DFT results

| compound | space group | case | method | remark | result |
|---|---|---|---|---|---|
| Cu | Fm-3m, no. 225 | Ru-B pair (Ru on Cu's site and interstitial B), 108-site supercell, pair separation 4.09 Å, 1 common host neighbor, B coordinated by 6 Cu | DFT-r2SCAN | - | change in total relaxation volume on association of the two defects 0.1 Å^3; largest displacement among the host lattice atoms 0.20 Å; q_Bader(Ru) -0.26 e; nearest Ru–Cu separation 2.51 Å; distance of the ruthenium atom from its nominal lattice position 0.04 Å; q_Bader(B) -0.24 e |
| bare W(110) | - | reaction HfCl4 → HfCl3* + Cl* at a full inhibitor layer of 1-hexene (bound by BuCHCH2 → C6H11* + ½ H2; 3.4 per nm²), less one molecule per cell,, 1.48 nm² cell | rev-vdW-DF2//r2SCAN+rVV10 | not checked against measurements; the inhibitors move aside, over an unknown barrier | reaction energy from the separated reactants to the adsorbed products -1.35 eV |
| zinc-blende AlP | F-43m | Sb on P's site | DFT-HSE06 | - | maximum stable charge state, q_max 1 e; lowest stable charge state 0.00 e |
| Co(C6H5O)(H2O)5⁺ (aq) | - | octahedral, quartet, ligand bound by 1 phenolic O; ligand, in any protonation state: phenolate | B3LYP-D4/C-PCM with 12 explicit outer waters | - | mean bond length from Co to the ligand's phenolic O 2.036 Å; average Co–OH₂ bond length 2.172 Å; number of hydrogen bonds donated to outer-sphere water molecules 8; number of solute–outer water hydrogen bonds with the solute as acceptor 6 |
| electron-induced heterolysis TaCl4(OAc) → TaCl4⁺ + OAc⁻ in the gas phase | - | - | B2GP-PLYP-D3(BJ)//ωB97X-D3(BJ) | not checked against measurements | thermochemical reaction threshold ΔE(0 K) 8.31 eV |
| 2×1-reconstructed clean Si(001) | - | reaction S (adatom) + Si (top layer) → S (top layer) + Si (adatom) (an adatom's exchange into the top layer), 2.36 nm² simulation cell | transition-state theory on r2SCAN+rVV10 | not checked against measurements; a bare dimer is flat rather than buckled in some state; its electronic state is in doubt | log k (base 10, s⁻¹), 400 °C -1.8; log k (base 10, s⁻¹), 600 °C 1.6; log k (base 10, s⁻¹), 800 °C 3.8; log k (base 10, s⁻¹), 1000 °C 5.2 |
| clean (2×2)-reconstructed GaN(0001) with gallium adatoms | - | reaction PH3(g) → PH2* + H* (dissociative adsorption; PH2 goes to the Ga rest atom and H to the Ga adatom) at an adatom and the nearest rest atom (bare Ga and bare Ga), 1.05 nm² simulation cell | transition-state theory on RPBE//r2SCAN+rVV10 | r2SCAN+rVV10 missed its lab check on barriers | log₁₀ of the rate of crossing the barrier from the gas, per free site, in s⁻¹, at p = 1 Torr and T = 700 °C 0.9; log₁₀ of the rate of crossing the barrier from the gas, per free site, in s⁻¹, at p = 1 Torr and T = 900 °C 1.2; log₁₀ of the rate of crossing the barrier from the gas, per free site, in s⁻¹, at p = 1 Torr and T = 1100 °C 1.4; log₁₀ of the first-order rate constant for reaction from the adsorbed state, in s⁻¹, at 700 °C 9.9; log₁₀ of the first-order rate constant for reaction from the adsorbed state, in s⁻¹, at 900 °C 10.4 |
| dissociation of adsorbed CCHOH into adsorbed CCHO and H on Ir(111) | - | - | rev-vdW-DF2 | this method missed its lab check | energy barrier for the surface reaction from the adsorbed initial state 0.55 eV |
| Heusler Cu2HfAl | Fm-3m | - | DFT-r2SCAN | not checked against measurements | electron-phonon coupling constant λ 0.332; transport e-ph coupling strength λtr 0.386; logarithmic average phonon frequency ω_log 12.2 meV |
| OZn | - | Nb_Zn, charge +3, atom: Zn with 3 O at 1.90 Å, 5.4 Å from the defect | HSE06 ΔSCF on r2SCAN geometries | such values missed their lab check, which had only other elements | binding-energy shift of the Zn 2p photoemission peak from its position in the defect-free material 1.72 eV |
| a-In–Ga–Zn–O with cation ratio In:Ga:Zn = 10:1:1 | - | In atom (bonded to 6 O at 2.09 to 2.31 Å), defect-free quenched configuration #4 | HSE06 on r2SCAN geometries | such values missed their lab check, which had only other elements; a learned potential made the glass | ¹¹⁵In NQCC (C_Q) -233 MHz |
| polar orthorhombic (Pca21) Hf0.5Zr0.5O2 with Y on 12.5% of the cation sites and compensating vacancies on 3.12% of the O sites | - | fully relaxed Hf14Zr14Y4O62 supercell, one special quasi-random structure | DFT (LDA) | not checked against measurements | mean electronic dielectric constant 5.14 |
| isolated neutral V–Y atom pair | - | lowest state found, referenced to the free atoms | scalar-relativistic r2SCAN | not checked against measurements | E_int at R = 0.25 Å 9367.9 eV; E_int at R = 0.3 Å 6200.0 eV; E_int at R = 0.35 Å 4211.3 eV; E_int at R = 0.4 Å 2893.5 eV; E_int at R = 0.45 Å 2065.4 eV; E_int at R = 0.5 Å 1520.2 eV |
| GaInO4Zn | R3m, no. 160 | Cr_Ga, ordered approximant, +1 charged defect, 2 unpaired e⁻, excl. free-carrier scattering, directional avg. | PBEsol (partly with r2SCAN force constants) + T-matrix and Boltzmann transport | the same calculation in r2SCAN missed its lab check on dopants that give free carriers; the defect's scattering is probably a little low; leaves out scattering by the defect's spin or reorientation; the real, disordered material conducts heat much less well | defect concentration at which κ_latt(300 K) is 10% below its defect-free value 3.2e+20 cm^-3 |
| the gas-phase dissociative electron attachment e⁻ + SiCl2(OtBu) → SiCl(OtBu)⁻ + Cl | - | - | B2GP-PLYP-D3(BJ)//ωB97X-D3(BJ) | not checked against measurements | thermochemical reaction threshold ΔE(0 K) 2.38 eV |
| Heusler Rh2CuSn | Fm-3m | - | r2SCAN + spin-orbit coupling + Boltzmann transport | the same calculation in r2SCAN missed its lab check | electron mean free path λ at 295 K, from the ρλ product and the phonon-limited resistivity 28.1 nm; current-weighted electron mean free path at 295 K 33.5 nm |